Calculated properties

* Fe₅SiB₂ (I4/mcm, no. 140): r²SCAN with spin-orbit coupling in second variation orbital moment of the most magnetic atom in r2SCAN 0.040 μB
* Mn2SnBi (Pnma): r²SCAN with spin-orbit coupling in second variation orbital moment of the most magnetic atom in r2SCAN 0.033 μB
* Tl₃Mn₂As₂ (I4/mmm, no. 139): r²SCAN with spin-orbit coupling in second variation orbital moment of the most magnetic atom in r2SCAN 0.020 μB
* orthorhombic triiron boride: r²SCAN with spin-orbit coupling in second variation orbital moment of the most magnetic atom in r2SCAN 0.053 μB